DFT results

* orthorhombic germanium(II) sulfide (Pnma): r2SCAN fixed-lattice dE_CBM/dT at 300 K -0.17 meV/K, fixed-lattice zero-point renormalisation of the conduction band edge -36 meV, phonon-induced CBM shift at T = 300 K in a fixed cell -71 meV
* wurtz-stannite CdCu2SiSe4: r2SCAN VBM shift per unit temperature at 300 K excluding lattice expansion -0.01 meV/K, VBM ZPR (fixed lattice) 16 meV, valence band edge shift at 300 K (fixed lattice) 10 meV
* TiMg6O8 (Fm-3m): r2SCAN VBM shift per unit temperature at 300 K excluding lattice expansion 0.24 meV/K, VBM ZPR (fixed lattice) 367 meV, valence band edge shift at 300 K (fixed lattice) 395 meV
* β-gallium sesquiselenide (Cc): r2SCAN VBM shift per unit temperature at 300 K excluding lattice expansion 0.28 meV/K, VBM ZPR (fixed lattice) 46 meV, valence band edge shift at 300 K (fixed lattice) 108 meV
* aluminium nitride (F-43m): r2SCAN fixed-lattice dE_CBM/dT at 300 K -0.10 meV/K, fixed-lattice zero-point renormalisation of the conduction band edge -116 meV, phonon-induced CBM shift at T = 300 K in a fixed cell -129 meV
* Pr2(C2O4)(HPO3)2·4H2O (P-1): r2SCAN (remark: The zero-point shift is larger than 1.5 eV, far beyond any that we have tested, so it's doubtful; By 300 K the gap moves by over half of itself, which is too much for a theory of second order) VBM shift per unit temperature at 300 K excluding lattice expansion 0.99 meV/K, VBM ZPR (fixed lattice) 804 meV, valence band edge shift at 300 K (fixed lattice) 1021 meV
* Nb4Ba5O15 (P-3m1): r2SCAN VBM shift per unit temperature at 300 K excluding lattice expansion 0.32 meV/K, VBM ZPR (fixed lattice) 296 meV, valence band edge shift at 300 K (fixed lattice) 346 meV
* Sc4C3 (I-43d): r2SCAN VBM shift per unit temperature at 300 K excluding lattice expansion -0.11 meV/K, VBM ZPR (fixed lattice) -8 meV, valence band edge shift at 300 K (fixed lattice) -30 meV